SrBi2O4 in No. 80 by DFT (r2SCAN) => elastic stiffness constant C11 70.8 GPa, elastic stiffness constant C12 31.7 GPa, elastic stiffness constant C13 44.2 GPa, elastic stiffness constant C33 104 GPa, elastic stiffness constant C44 9.4 GPa, elastic stiffness constant C66 26.4 GPa
BaIrSn3 in I4mm by DFT (r2SCAN) => elastic stiffness constant C11 129 GPa, elastic stiffness constant C12 36.7 GPa, elastic stiffness constant C13 52.0 GPa, elastic stiffness constant C33 121 GPa, elastic stiffness constant C44 31.0 GPa, elastic stiffness constant C66 37.3 GPa
BiCrGeO6 in No. 102 by r2SCAN+U => elastic stiffness constant C11 256 GPa, elastic stiffness constant C12 173 GPa, elastic stiffness constant C13 141 GPa, elastic stiffness constant C33 450 GPa, elastic stiffness constant C44 105 GPa, elastic stiffness constant C66 208 GPa
Sc2WFe3 in No. 194 by DFT (r2SCAN) => elastic stiffness constant C11 202 GPa, elastic stiffness constant C12 72.2 GPa, elastic stiffness constant C13 90.6 GPa, elastic stiffness constant C33 192 GPa, elastic stiffness constant C44 38.8 GPa
KInSe2 in No. 15 by r2SCAN+rVV10 => elastic stiffness constant C44 3.9 GPa, elastic stiffness constant C55 4.8 GPa, elastic stiffness constant C66 21.8 GPa, elastic stiffness constant C15 3.5 GPa, elastic stiffness constant C25 2.5 GPa, elastic stiffness constant C35 6.1 GPa
BaAl2Se4 in No. 66 by r2SCAN+rVV10 => elastic stiffness constant C44 16.2 GPa, elastic stiffness constant C55 16.7 GPa, elastic stiffness constant C66 23.3 GPa
LaNiCu2 in No. 2 by DFT (r2SCAN) => elastic stiffness constant C44 23.7 GPa, elastic stiffness constant C55 30.6 GPa, elastic stiffness constant C66 27.8 GPa, elastic stiffness constant C14 -0.5 GPa, elastic stiffness constant C15 -8.8 GPa, elastic stiffness constant C16 -11.5 GPa
Ba2HgO2Br2 in C2/m by r2SCAN+rVV10 => elastic stiffness constant C46 1.0 GPa
Pd3Zn3Si in No. 166 by DFT (r2SCAN) => elastic stiffness constant C11 233 GPa, elastic stiffness constant C12 122 GPa, elastic stiffness constant C13 88.2 GPa, elastic stiffness constant C33 220 GPa, elastic stiffness constant C44 34.6 GPa, elastic stiffness constant C14 32.7 GPa
ScMgIn in P63/mmc by DFT (r2SCAN) => elastic stiffness constant C11 126 GPa, elastic stiffness constant C12 36.7 GPa, elastic stiffness constant C13 32.9 GPa, elastic stiffness constant C33 110 GPa, elastic stiffness constant C44 45.4 GPa
PdTeSe in No. 31 by DFT (r2SCAN) => elastic stiffness constant C11 111 GPa, elastic stiffness constant C12 63.3 GPa, elastic stiffness constant C13 68.6 GPa, elastic stiffness constant C22 118 GPa, elastic stiffness constant C23 74.4 GPa, elastic stiffness constant C33 73.5 GPa
V2Te2O7F2 in P-1 by r2SCAN+U+rVV10 => elastic stiffness constant C44 37.0 GPa, elastic stiffness constant C55 56.2 GPa, elastic stiffness constant C66 29.9 GPa, elastic stiffness constant C14 4.3 GPa, elastic stiffness constant C15 -9.1 GPa, elastic stiffness constant C16 1.5 GPa
MgVO3 in No. 63 by r2SCAN+U => elastic stiffness constant C44 19.5 GPa, elastic stiffness constant C55 24.5 GPa, elastic stiffness constant C66 19.3 GPa
LaMgCuP2 in No. 156 by DFT (r2SCAN) => elastic stiffness constant C11 149 GPa, elastic stiffness constant C12 43.0 GPa, elastic stiffness constant C13 51.4 GPa, elastic stiffness constant C33 132 GPa, elastic stiffness constant C44 43.0 GPa, elastic stiffness constant C14 5.1 GPa
La2AgGaTe5 in No. 36 by r2SCAN+rVV10 => elastic stiffness constant C11 94.8 GPa, elastic stiffness constant C12 30.9 GPa, elastic stiffness constant C13 38.2 GPa, elastic stiffness constant C22 63.5 GPa, elastic stiffness constant C23 32.3 GPa, elastic stiffness constant C33 83.2 GPa
TiV5Sb2 in No. 115 by DFT (r2SCAN) => elastic stiffness constant C11 334 GPa, elastic stiffness constant C12 93.4 GPa, elastic stiffness constant C13 108 GPa, elastic stiffness constant C33 292 GPa, elastic stiffness constant C44 49.8 GPa, elastic stiffness constant C66 59.7 GPa
Sr4Nb2O9 in No. 2 by DFT (r2SCAN) => elastic stiffness constant C11 166 GPa, elastic stiffness constant C12 93.4 GPa, elastic stiffness constant C13 79.0 GPa, elastic stiffness constant C22 178 GPa, elastic stiffness constant C23 90.5 GPa, elastic stiffness constant C33 192 GPa
Co3O5F in No. 31 by r2SCAN+U => elastic stiffness constant C11 437 GPa, elastic stiffness constant C12 153 GPa, elastic stiffness constant C13 76.9 GPa, elastic stiffness constant C22 330 GPa, elastic stiffness constant C23 179 GPa, elastic stiffness constant C33 236 GPa
InSb2Se in P21/m by r2SCAN+rVV10 => elastic stiffness constant C46 1.9 GPa
La6CN3F2 in No. 12 by DFT (r2SCAN) => elastic stiffness constant C46 15.1 GPa
Li2Cu2O(SO4)2 in No. 77 by DFT (r2SCAN) => elastic stiffness constant C16 -4.2 GPa
CsSbSe2 in No. 14 by r2SCAN+rVV10 => elastic stiffness constant C11 22.6 GPa, elastic stiffness constant C12 13.9 GPa, elastic stiffness constant C13 11.2 GPa, elastic stiffness constant C22 32.5 GPa, elastic stiffness constant C23 15.3 GPa, elastic stiffness constant C33 47.2 GPa
double perovskite LiLa2OsO6 by DFT (r2SCAN) => elastic stiffness constant C44 74.9 GPa, elastic stiffness constant C55 66.4 GPa, elastic stiffness constant C66 59.3 GPa, elastic stiffness constant C15 5.6 GPa, elastic stiffness constant C25 -2.1 GPa, elastic stiffness constant C35 -3.3 GPa
orthorhombic Tl2Ba2CuO6 in No. 64 by DFT (r2SCAN) => elastic stiffness constant C44 40.5 GPa, elastic stiffness constant C55 42.5 GPa, elastic stiffness constant C66 39.2 GPa
GaRuSbO6 in No. 102 by DFT (r2SCAN) => elastic stiffness constant C11 293 GPa, elastic stiffness constant C12 196 GPa, elastic stiffness constant C13 160 GPa, elastic stiffness constant C33 491 GPa, elastic stiffness constant C44 124 GPa, elastic stiffness constant C66 217 GPa
(XeF2)(N2O4) in No. 2 by r2SCAN+rVV10 => elastic stiffness constant C11 30.2 GPa, elastic stiffness constant C12 8.3 GPa, elastic stiffness constant C13 9.5 GPa, elastic stiffness constant C22 22.1 GPa, elastic stiffness constant C23 10.7 GPa, elastic stiffness constant C33 22.4 GPa
NiCo2AsO6 in No. 146 by r2SCAN+U => elastic stiffness constant C11 385 GPa, elastic stiffness constant C12 144 GPa, elastic stiffness constant C13 124 GPa, elastic stiffness constant C33 306 GPa, elastic stiffness constant C44 75.3 GPa, elastic stiffness constant C14 6.7 GPa
Pd3AuAl2 in No. 11 by DFT (r2SCAN) => elastic stiffness constant C11 222 GPa, elastic stiffness constant C12 141 GPa, elastic stiffness constant C13 122 GPa, elastic stiffness constant C22 252 GPa, elastic stiffness constant C23 137 GPa, elastic stiffness constant C33 254 GPa
Hf3AlO in No. 63 by DFT (r2SCAN) => elastic stiffness constant C44 81.8 GPa, elastic stiffness constant C55 115 GPa, elastic stiffness constant C66 143 GPa
Mn3Pd4Ag in No. 47 by DFT (r2SCAN) => elastic stiffness constant C11 194 GPa, elastic stiffness constant C12 128 GPa, elastic stiffness constant C13 127 GPa, elastic stiffness constant C22 199 GPa, elastic stiffness constant C23 87.3 GPa, elastic stiffness constant C33 200 GPa
ZnIn2SeS3 in No. 1 by r2SCAN+rVV10 => elastic stiffness constant C24 -2.7 GPa, elastic stiffness constant C25 0.3 GPa, elastic stiffness constant C26 2.2 GPa, elastic stiffness constant C34 -2.8 GPa, elastic stiffness constant C35 -2.9 GPa, elastic stiffness constant C36 1.0 GPa
MnNbS4 in No. 10 by r2SCAN+rVV10 => elastic stiffness constant C46 -0.9 GPa